Calculated properties

reduced-density amorphous InGaZnO4 (ρ = 5.53 g cm⁻³), O atom (bonded to 2 In, 1 Ga and 1 Zn; 3.06 Å from the defect) at an O vacancy (charge +2; the missing O was bonded to 2 In and 1 Ga; nearest metals In at 2.1 Å, In at 2.5 Å, Ga at 2.6 Å, Ga at 3.2 Å and Zn at 3.6 Å); DFT (r2SCAN) (remark: not checked against measurements; a learned potential made the glass; includes a lasting rearrangement of the glass; without the cell's charged background, about 0.2 eV higher per unit of positive charge; with the core hole its sign may differ); initial-state O 1s binding-energy shift (relative to its element's mean in the defect-free film): 0.47 eV; initial-state O 1s binding-energy shift (relative to the same atom without the defect): -0.02 eV